First-principles data

1. second transition state in the aqueous cleavage of the Si-Sb bond of SiH2(OH)-SbH2 (a cluster model of antimony-doped silicon) by NH2O⁻, 3 further explicit waters, etchant at 1 mol/L, associative path; at this point: Si-Sb breaks: ωB97M-V/SMD//B3LYP-D4 Si-Sb Wiberg bond order (bond to the leaving group) 0.36, intrinsic atomic orbital charge on the central Si 1.22 e, intrinsic atomic orbital charge on the leaving Sb -0.44 e